With DFT (r2SCAN), we obtain for ZnGa2Se2S2 [P-42_1m] a shear modulus of 30 GPa and a Young's modulus of 74 GPa.

Calculations on SrMgTe2 [P2_1/c] with r2SCAN+rVV10 yield a shear modulus of 12 GPa and a Young's modulus of 30 GPa.